Calculated properties

We ran GFN1-xTB (tight binding) on Ge3Si13 (Pm) (remark: doubtful) and found that its electron band mass is 0.31 m0.